Computed values

At the r2SCAN + T-matrix and Boltzmann transport level, beryllium substituting for gallium in rhombohedral indium gallium zinc oxide (space group R3m) (modeled as ordered, q = +1 defects at 1E20/cm³, no phonon scattering by electrons or holes) (remark: this method missed its lab check on dopants that give free carriers; the defect's scattering is probably a little low; the real, disordered material conducts heat much less well) shows a lattice thermal conductivity at 300 K (perpendicular to c) of 19.9 W/(m K) and a lattice thermal conductivity at 300 K (along c) of 14.0 W/(m K).
At the r2SCAN + T-matrix and Boltzmann transport level, carbon substituting for oxygen in corundum-type gallium oxide (orientation-averaged, 1E20 defects/cm3, defect charge -1 e, 1 unpaired e⁻, free-carrier scattering not included) (remark: this method missed its lab check on dopants that give free carriers; the defect's scattering is probably a little low; leaves out scattering by the defect's spin or reorientation; the change in the bonds probably reaches beyond the atoms calculated) shows a lattice thermal conductivity at 300 K (with only the defect's force-constant change) of 15.4 W/(m K).
At the HSE06 (partly with r2SCAN force constants) + T-matrix and Boltzmann transport level, cobalt substituting for gallium in wurtzite gallium nitride (space group P63mc) (q = +2, defect density 1×10²⁰ cm⁻³, without phonon-carrier scattering, orientational average) (remark: the same calculation in r2SCAN missed its lab check on dopants that give free carriers; the defect's scattering is probably a little low; the change in the bonds probably reaches beyond the atoms calculated; from a small supercell, whose images affect the defect strongly) shows a lattice thermal conductivity at 300 K (with only the defect's force-constant change) of 162 W/(m K).
According to HSE06 (partly with r2SCAN force constants) + T-matrix and Boltzmann transport, phosphorus substituting for silicon in β-silicon nitride (charge state -3, off-site P (interstitial–vacancy-like), free-carrier scattering neglected, defect concentration 1×10²⁰ cm⁻³, directionally averaged) (remark: the same calculation in r2SCAN missed its lab check on dopants that give free carriers; the defect's scattering is probably a little low; may not be converged in the phonon mesh; this method makes the pure crystal's conductivity far too high) has a lattice thermal conductivity at 300 K (free paths limited by boundaries to 20 nm) of 15.3 W/(m K), a lattice thermal conductivity at 300 K (free paths limited by boundaries to 100 nm) of 27.3 W/(m K) and a lattice thermal conductivity at 300 K (free paths limited by boundaries to 1000 nm) of 49.7 W/(m K).
According to r2SCAN + T-matrix and Boltzmann transport, potassium substituting for silicon in 4H-silicon carbide (4H, Si(k) site, charge state +1, 2 unpaired electrons, free-carrier scattering neglected, defect concentration 1 × 10²⁰ cm⁻³, directionally averaged) (remark: this method missed its lab check on dopants that give free carriers; leaves out scattering by the defect's spin or reorientation) has a lattice thermal conductivity at 300 K (with only the defect's mass change) of 378 W/(m K).
At the r2SCAN + T-matrix and Boltzmann transport level, interstitial Pt in zinc-blende GeSi (space group F-43m) (ordered model, neutral, 1e20 defects/cm³) (remark: this method missed its lab check; may not be converged in the phonon mesh; the real, disordered material conducts heat much less well; rough, as an atom is too loosely held to be harmonic) shows a lattice thermal conductivity at 300 K (free paths limited by boundaries to 20 nm) of 6.79 W/(m K), a lattice thermal conductivity at 300 K (free paths limited by boundaries to 100 nm) of 11.9 W/(m K) and a lattice thermal conductivity at 300 K (free paths limited by boundaries to 1000 nm) of 17.0 W/(m K).
At the PBEsol (partly with r2SCAN force constants) + T-matrix and Boltzmann transport level, Cl on O's site in rutile SnO2 (space group P42/mnm) (charge +1, no free-carrier scattering, 1e20 defects/cm³, averaged over directions) (remark: the same calculation in r2SCAN missed its lab check on dopants that give free carriers; the defect's scattering is probably a little low) shows a lattice thermal conductivity at 300 K (with only the defect's force-constant change) of 31.1 W/(m K).
According to r2SCAN + T-matrix and Boltzmann transport, hydrogen substituting for tellurium in cubic zinc telluride (1×10²⁰ cm⁻³ defects in the +1 charge state, H displaced on relaxation into an interstitial–vacancy-like pair, without phonon–carrier scattering) (remark: this method missed its lab check on dopants that give free carriers; the defect's scattering is probably a little low) has a lattice thermal conductivity at 300 K (with only the defect's force-constant change) of 6.65 W/(m K).